First-principles data

We ran r2SCAN+rVV10 on monoclinic ScOI (C2/m, #12) ((100) plane strained biaxially by -3%, remaining dimensions unchanged) and found that its calculated band gap is 2.2 eV. We ran MVS on tetragonal Pd-Co-Au compound PdCoAu₆ (I4/mmm, #139) and found that its net magnetization is 0.3 μB/atom. We ran MGGAC on HfZr2O (C2) and found that its electronic DOS in a window of about ±0.2 eV centered on the Fermi energy is 0.544 states/eV per atom. We ran rev-vdW-DF2 on rhombohedral COS (R3m, #160) ((10-10) plane strained biaxially by +2%, remaining dimensions unchanged) and found that its average of the two in-plane principal stresses (tension taken as positive) is 0.379 GPa.